Calculated properties

ordered Zr$_{0.75}$Ti$_{0.25}$S$_{2}$, sheet
functional: DFT (PBEsol)
CBM depth below vacuum: 5.58 eV